MgCrMoO4 (space group C2) by r²SCAN -> volume 10.9 Å³ per atom
LiSr4(PO4)3 (space group I-42d) by r²SCAN -> volume 13.9 Å³ per atom
ZnHfTiO5 (space group Pmma) by r²SCAN -> volume 12.4 Å³ per atom
Sc3Pd20Ge6 (space group Fm-3m) by r²SCAN -> volume 15.9 Å³ per atom